Calculated properties

ReSTe [Pm] / rev-vdW-DF2 / d_avg (Re site to first-shell neighbours) 2.544 Å
AlInAsSb [R3m] / revPBE / calculated electronic band gap 0.0 eV
melilite-type La2Si3N4O3 / PBE / formation energy -2.1 eV atom⁻¹
NbTiS4 [R-3m] / LDA / near-Fermi-level density of states (DOS, window half-width ≈ 0.2 eV) 0.609 states/eV per atom
Ge2InSbTe5 [P-3m1], P-3m1 ordered phase, 0% dissimilar pairs / r2SCAN+rVV10 (remark: doubtful: it includes the strain energy of another functional's geometry) / formation energy -0.2 eV atom⁻¹
rock-salt rubidium bromide [Fm-3m] / PBEsol / lattice constant a 6.863 Å / density 3.398 g/cm^3 / mean NN distance 3.432 Å / min. Rb–1NN distance 3.432 Å / first-shell Rb bond distance (max.) 3.432 Å [lab value: a = 6.86 Å, density = 3.35 g/cm³ (cubic, 298 K)]
GaInSeTe [R3m], (0001)-plane biaxial strain: -2.4% / PET-OMat-S+D3(BJ) (machine-learned potential) / E(ε) − E(0) 8.929 meV per atom / ⟨σ∥⟩ (tension positive) -2.119 GPa
SnSe2, sheet / AM05 / electron affinity (EA) 5.3 eV
Ga2In3Sb3As2 [Imm2] / PET-OMat-S (machine-learned potential) / bulk modulus B 43 GPa
Ti2Nb2VN5 [I4mm], -2% biaxial strain in the (100) plane / PBEsol / near-Fermi-level density of states (DOS, window half-width ≈ 0.2 eV) 0.506 states/eV per atom / ⟨σ∥⟩ (tension positive) -11.14 GPa
MoZrHf2N4 [P3m1], +2% biaxial (0001) strain at constant perpendicular cell length / PET-OMat-S (machine-learned potential) / E(ε) − E(0) 13.67 meV per atom / ⟨σ∥⟩ (tension positive) 8.795 GPa
ZnMg3O4 [R-3m] / WC / bulk modulus B 160 GPa